DFT results

When the hafnium titanium silicide HfTi$_3$Si$_4$ in Pm, no. 6 (uniaxial [010] strain of +3%) is calculated with PBE, the density of states within about 0.2 eV of the Fermi energy is 0.298 states/eV per atom, the strain energy is 8.153 meV per atom and the applied uniaxial stress (σ > 0 for tension) is 5.765 GPa.
When the titanium palladium nickel silicide Ti$_2$PdNiSi$_4$ in Pm, no. 6 is calculated with r²SCAN, the density of states within about 0.2 eV of the Fermi energy is 0.391 states/eV per atom.
When PtCu5 in C2/m (+1% uniaxial strain along [001], other dimensions held) is calculated with PBEsol, the density of states within about 0.2 eV of the Fermi energy is 0.327 states/eV per atom, the strain energy is 0.887 meV per atom and the applied uniaxial stress (σ > 0 for tension) is 2.764 GPa.
We ran PW91 on fcc gold and found that its density of states within about 0.2 eV of the Fermi energy is 0.282 states/eV per atom, its Fermi velocity averaged over the Fermi surface is 13.71 10⁵ m/s, its unscreened plasma energy averaged over polarisation directions is 8.897 eV and its ρ × λ (directional average) is 8.638 10⁻¹⁶ Ω m². Experiment gives it a plasma energy of 9.06 eV (Drude fit to measured dielectric function).